Computed values

crystal; system; functional; remark; result
O dangling bond (backed by one Si) with added OH near the interface of SiO2 on Si(001); within non-crystalline SiO2, 4.0 Å from interface no. 1; HSE06 hybrid DFT; "one site in one model; the site was built around H, so may be tight; a lower structure may be missing; not checked against measurements"; "passivation reaction energy (negative if exothermic) exchanging atoms with O2 molecules and H2 molecules (Fermi level at mid-gap of Si) -0.40 eV; H2O passivation energy E_pass with 1/2 H2 evolved (EF = Ev + Eg/2 of Si, exothermic if negative) 2.22 eV"
C dangling bond (backed by three C, a C on a Si site of the top layer) with added OH near the interface of SiO2 on the polar faces of 4H-SiC (model 4); interface 1 (SiO2 on the silicon face, (0001), of 4H-SiC), 1.1 Å into the 4H-SiC; r2SCAN meta-GGA; "one site in one model; the site was built around H, so may be tight; a lower structure may be missing; not checked against measurements"; "passivation reaction energy (negative if exothermic) exchanging atoms with O2 molecules and H2 molecules (Fermi level at mid-gap of 4H-SiC) -3.31 eV; passivation reaction energy (negative if exothermic) from H2O, releasing 1/2 H2 (Fermi level at mid-gap of 4H-SiC) -0.83 eV"
a Si dangling bond (backed by two O and one Ge) with added OH near the interface of SiO2 on Ge(001); 1.1 Å into the amorphous SiO2 from interface 2; HISS; "one site in one model; the site was built around H, so may be tight; a lower structure may be missing; not checked against measurements"; "passivation reaction energy (negative if exothermic) exchanging atoms with O2 molecules and H2 molecules (Fermi level at mid-gap of Ge) -4.54 eV; H2O passivation energy E_pass with 1/2 H2 evolved (EF = Ev + Eg/2 of Ge, exothermic if negative) -1.78 eV"
Ge dangling bond (backed by two Ge and one O) with added OH near the interface of HfO2 on Ge(001); in the germanium layer, 0.3 Å away from interface 2 with HfO2, bottom (001) face; r2SCAN meta-GGA; "one site in one model; the site was built around H, so may be tight; a lower structure may be missing; the passivant also bonds to other atoms; includes a wider rearrangement of the stack; not checked against measurements"; "passivation reaction energy (negative if exothermic) exchanging atoms with O2 molecules and H2 molecules (Fermi level at mid-gap of Ge) -3.32 eV; H2O passivation energy E_pass with 1/2 H2 evolved (EF = Ev + Eg/2 of Ge, exothermic if negative) -0.84 eV"
SiO2/Si0.75Ge0.25(001) strained to Si; Si dangling bond (backed by two Si and one Ge, a model of the Pb1 centre) with added OH near the interface, Si0.75Ge0.25 side of interface 1, d = 1.0 Å; HSE06 hybrid DFT; "one site in one model; the site was built around H, so may be tight; a lower structure may be missing; not checked against measurements"; "passivation reaction energy (negative if exothermic) exchanging atoms with O2 molecules and H2 molecules (Fermi level at mid-gap of Si0.75Ge0.25) -3.81 eV; passivation reaction energy (negative if exothermic) from H2O, releasing 1/2 H2 (Fermi level at mid-gap of Si0.75Ge0.25) -1.20 eV"
Si dangling bond (backed by three Si) with added OH near the interface of HfO2 on Si(001); in the silicon, 0.6 Å away from interface 1 with HfO2, top (001) face; r2SCAN meta-GGA; "one site in one model; the site was built around H, so may be tight; a lower structure may be missing; not checked against measurements"; "passivation reaction energy (negative if exothermic) exchanging atoms with O2 molecules and H2 molecules (Fermi level at mid-gap of Si) -3.90 eV; H2O passivation energy E_pass with 1/2 H2 evolved (EF = Ev + Eg/2 of Si, exothermic if negative) -1.42 eV"
Si dangling bond (backed by two N and one O) with added OH near the interface of Si4O5N2 on Si(001); within non-crystalline Si4O5N2, 4.1 Å from interface no. 1; r2SCAN meta-GGA; "one site in one model; the site was built around H, so may be tight; a lower structure may be missing; not checked against measurements"; "passivation reaction energy (negative if exothermic) exchanging atoms with O2 molecules and H2 molecules (Fermi level at mid-gap of Si) -3.74 eV; H2O passivation energy E_pass with 1/2 H2 evolved (EF = Ev + Eg/2 of Si, exothermic if negative) -1.26 eV"
Ga dangling bond (backed by two As and one O) with added OH near the interface of Al2O3 on cation-terminated In0.5Ga0.5As(001); 0.4 Å into In0.5Ga0.5As from interface 1 (cation-terminated top (001) face of In0.5Ga0.5As, in contact with Al2O3); HSE06 hybrid DFT; "one site in one model; the site was built around H, so may be tight; a lower structure may be missing; not checked against measurements"; "passivation reaction energy (negative if exothermic) exchanging atoms with O2 molecules and H2 molecules (Fermi level at mid-gap of In0.5Ga0.5As) -3.09 eV; passivation reaction energy (negative if exothermic) from H2O, releasing 1/2 H2 (Fermi level at mid-gap of In0.5Ga0.5As) -0.48 eV"